DFT results

Task: estimate the TASK result for the O interstitial near the amorphous Al2O3/monolayer MoS2 interface (5.5 Å into the amorphous Al2O3 from interface 1, bonded to 2 Al + 1 O at charge +1, bonded to 3 Al at charge -2) (remark: one site in one model; a metastable level in HSE06; the glass itself may hold the carrier; not converged with the cell's size; its depth differs with its charge; the same calculation in HSE06 missed its lab check).
Answer: CTL (-1/-2) referenced to the VBM of single-layer MoS2 0.62 eV

Task: estimate the r2SCAN+rVV10 result for an O dangling bond on an O with a single Si neighbor near the interface of amorphous SiO2 on single-layer MoS2 (0.5 Å into the amorphous SiO2 from interface 1) (remark: one site in one model; a metastable level in HSE06; includes a wider rearrangement of the stack; the same calculation in HSE06 missed its lab check).
Answer: CTL (+1/0) referenced to the VBM of single-layer MoS2 0.80 eV and CTL (0/-1) referenced to the VBM of single-layer MoS2 0.65 eV